{"formula": "cubic CaSi2", "sg": "P4_332, #212", "xc": "r2SCAN meta-GGA", "real part of the dielectric function at 633 nm": 17, "imaginary part of the dielectric constant at a wavelength of 633 nm": 23}
{"formula": "tetragonal CeCoSi", "sg": "P4/nmm, #129", "xc": "r2SCAN meta-GGA", "real part of the dielectric function at 633 nm": -0.76, "imaginary part of the dielectric constant at a wavelength of 633 nm": 20}
{"formula": "LaAg2Al", "sg": "P63/mmc", "xc": "r2SCAN meta-GGA", "real part of the dielectric function at 633 nm": -3.1, "imaginary part of the dielectric constant at a wavelength of 633 nm": 15}
{"formula": "tetragonal Pd6GeBi", "sg": "P4/mmm, #123", "xc": "r2SCAN meta-GGA", "real part of the dielectric function at 633 nm": -7.6, "imaginary part of the dielectric constant at a wavelength of 633 nm": 40}
{"formula": "Zr2BS", "sg": "R-3m", "xc": "r2SCAN meta-GGA", "real part of the dielectric function at 633 nm": 8.9, "imaginary part of the dielectric constant at a wavelength of 633 nm": 12}
{"formula": "tetragonal Mo5B3", "sg": "I4/mcm, #140", "xc": "r2SCAN meta-GGA", "real part of the dielectric function at 633 nm": -7.5, "imaginary part of the dielectric constant at a wavelength of 633 nm": 18}
{"formula": "tetragonal Rh4Ir5", "sg": "I4/mmm, #139", "xc": "r2SCAN meta-GGA", "real part of the dielectric function at 633 nm": -31, "imaginary part of the dielectric constant at a wavelength of 633 nm": 40}
{"formula": "tetragonal Fe2CoNiN", "sg": "P4/mmm, #123", "xc": "r2SCAN meta-GGA", "real part of the dielectric function at 633 nm": -0.08, "imaginary part of the dielectric constant at a wavelength of 633 nm": 17}
{"formula": "trigonal HfZrS", "sg": "P3m1, #156", "xc": "r2SCAN meta-GGA", "real part of the dielectric function at 633 nm": 4.8, "imaginary part of the dielectric constant at a wavelength of 633 nm": 17}
{"formula": "tetragonal Ba2CaAg2", "sg": "P4/mbm, #127", "xc": "r2SCAN meta-GGA", "real part of the dielectric function at 633 nm": -7.5, "imaginary part of the dielectric constant at a wavelength of 633 nm": 7.6}
{"formula": "tetragonal Zr3Fe2Co", "sg": "P4/mmm, #123", "xc": "r2SCAN meta-GGA", "real part of the dielectric function at 633 nm": 5.6, "imaginary part of the dielectric constant at a wavelength of 633 nm": 23}
{"formula": "ScHfCo2", "sg": "P4/mmm", "xc": "r2SCAN meta-GGA", "real part of the dielectric function at 633 nm": 9.3, "imaginary part of the dielectric constant at a wavelength of 633 nm": 14}